Calculated properties

gaseous PH(NEt2)2, name: bis(diethylamino)phosphine / ωB97M-V//ωB97X-D3(BJ) / contribution of nitrogen 2p atomic orbitals to the molecular orbital that loses an electron on vertical ionization 73 % / contribution of carbon 2p atomic orbitals to the molecular orbital that loses an electron on vertical ionization 10 % / contribution of hydrogen 1s atomic orbitals to the molecular orbital that loses an electron on vertical ionization 8 % / contribution of phosphorus 3p atomic orbitals to the molecular orbital that loses an electron on vertical ionization 4 % / root-mean-square (RMS) radius of the orbital from which the electron is removed in vertical ionization 2.1 Å
gaseous V(NtBu)H3, name: (tert-butylimido)trihydridovanadium / ωB97M-V//ωB97X-D3(BJ) / contribution of nitrogen 2p atomic orbitals to the molecular orbital that loses an electron on vertical ionization 48 % / contribution of vanadium 3d atomic orbitals to the molecular orbital that loses an electron on vertical ionization 29 % / contribution of carbon 2p atomic orbitals to the molecular orbital that loses an electron on vertical ionization 16 % / contribution of hydrogen 1s atomic orbitals to the molecular orbital that loses an electron on vertical ionization 4 % / root-mean-square (RMS) radius of the orbital from which the electron is removed in vertical ionization 1.6 Å